Calculations on LaCuO3 (Pm-3m) with vdW-DF-cx yield a formation enthalpy of -2.24 eV/atom.

With MACE-MPA-0 (machine-learned potential), we obtain for Mn4CoNi15 (P4/mmm) a formation enthalpy of -0.10 eV/atom.